Computed values

Mg3S2Se (P6_3mc, #186) (under 2 GPa pressure) was studied in DFT (PBEsol), where its volume equals 22.9 Å³/atom.

Ge2ZrF8 (C2/m, #12) (under uniaxial strain of +1% in the [010] direction) was studied in r2SCAN+rVV10, where its volume equals 14.9 Å³/atom.

Within r2SCAN meta-GGA, YCr2AlO6 (R3, #146) (ordering with R3 symmetry, 50% of pairs unlike) (remark: not the ground state) is found to have a volume of 10.3 Å³/atom.

Within DFT (PBEsol), Hf3Zr3PtSb2 (P-62m, #189) is found to have a volume of 21.0 Å³/atom.

Within PET-OMat-S (machine-learned potential), ScPd2Sb (P6_3/mmc, #194) is found to have a volume of 19.0 Å³/atom.

Within CHGNet 0.3.0 (machine-learned potential), Zr3In2 (R-3m, #166) (under 2 GPa pressure) is found to have a volume of 21.9 Å³/atom.

SrCu2PbSb2 (P-3m1, #164) was studied in r2SCAN+SOC, where its volume equals 25.5 Å³/atom.

Within MACE-MPA-0 (machine-learned potential), Sc4AsTe2Se (I4/mmm, #139) is found to have a volume of 23.3 Å³/atom.